1. free-standing fluorite (Fm-3m) CeO2(110) slab with 8 cation layers, 42 Å² surface cell, 6 H2O added to each of the top and bottom faces: PBEsol on r2SCAN+rVV10 geometries (remark: not checked against measurements) energy relative to the bulk cubic (fluorite, Fm-3m) phase and free H2O at 0 K -266.5 meV per cation